the AlI + F channel of gas-phase AlFI dissociation was studied in PBE0-D3(BJ)//ωB97X-D3(BJ) (remark: not checked against measurements), where its bond dissociation energy at 0 K equals 4.67 eV.

Within rev-vdW-DF2, SF4 on θ = 0.25 ML O (hcp hollows, 2×2) on Ru(0001) (0.99 intact molecules per nm²) (remark: at best metastable, as a reacted form is lower in r2SCAN+rVV10; a bond of the surface opens) is found to have a shortest S(adsorbate)-Ru(surface) bond length of 2.37 angstrom.

gaseous InMe3(PMe3) (name: trimethyl(trimethylphosphine)indium) was studied in B2GP-PLYP-D3(BJ)//ωB97X-D3(BJ) (remark: not checked against measurements), where its VIE equals 8.10 eV and its ionization energy (adiabatic) equals 7.10 eV.

The reaction HBr(g) → Br(surface) + 1/2 H2(g) on initially bare Si0.5Ge0.5(100), with buckled dimers (p(2×2)), after adsorbing 8.2 Br per nm² (surface unit cell of 1.23 nm²) was studied in RPBE//r2SCAN+rVV10 (remark: r2SCAN+rVV10 missed its lab check on metals; a rebuilt layer, which a real surface needn't reach; one random arrangement of the alloy), where its ΔEr averaged over coverage from 0 to this value equals -0.88 eV.